Simulation summary

## Al$_{2}$Ti$_{2}$W (space group C2/m, no. 12)
DFT-PBEsol results
elastic Debye temperature: 424.9 K

## CoY (space group Cmcm, no. 63), -3% axial strain in the [100] direction
mBEEF results
volume: 19.9 Å³/atom

## C$_{20}$H$_{20}$F$_{6}$O$_{4}$PS$_{12}$ (space group P$\bar{1}$, no. 2)
r²SCAN+D3(BJ) results
longest distance from H to its first shell of neighbours: 1.096 Å

## Au$_{2}$Pb (space group Fm$\bar{3}$m, no. 225)
SCAN results
density of states within about 0.2 eV of the Fermi level: 0.403 states/eV per atom
mean Fermi velocity: 9.700 10⁵ m/s

## Na$_{2}$PS$_{2}$ScSe$_{2}$ (space group P2/m, no. 10)
DFT-HSE06 results
computed smallest direct gap: 1.959 eV
hole mass (harmonic mean over directions): 0.352 m_e

## Ag$_{2}$AlBaMg (space group I$\bar{4}$m2, no. 119)
DFT-PBEsol results
bulk modulus: 49 GPa

## NpPt$_{2}$ (space group Fd$\bar{3}$m, no. 227)
DFT-PBEsol results
remark: without LO-TO splitting
highest zone-center phonon: 241 cm-1

## BiF$_{6}$NS$_{2}$ (space group Cmmm, no. 65), sheared by +1.5% between the [100] and [010] axes
rev-vdW-DF2 results
remark: doubtful
hole mass (harmonic mean over directions): 3.852 m_e